| compound | system | method | remark | nuclear quadrupole interaction constant C_Q(¹¹⁵In) [MHz] |
|---|---|---|---|---|
| In-Ga-Zn oxide (amorphous, 10:1:1 metal atomic ratio) | In atom (bonded to 5 O; 2.58 Å from the defect) at an O vacancy (charge +2; the missing O was bonded to 2 In and 1 Zn; nearest metals In at 2.4 Å, Zn at 2.5 Å, In at 2.6 Å, In at 3.3 Å and In at 3.6 Å) | HSE06 on r²SCAN geometries | such values missed their lab check, which had only other elements; a learned potential made the glass; the structure isn't a minimum in HSE06; includes a lasting rearrangement of the glass | 239 |